Pt$_{2}$Sn$_{3}$ (P6$_{3}$/mmc); DFT-r2SCAN; lattice constant a 4.372 Å; lattice constant c 13.08 Å; density 11.45 g/cm³; mean distance to the nearest neighbour 2.733 Å; shortest distance from Pt to another atom 2.694 Å [expt.: a = 4.33, c = 12.97 Å]
V$_{9}$Cu (Cmmm); DFT-r2SCAN; lattice constant a 3.030 Å; lattice constant b 3.996 Å; lattice constant c 21.67 Å; density 6.609 g/cm³; mean distance to the nearest neighbour 2.507 Å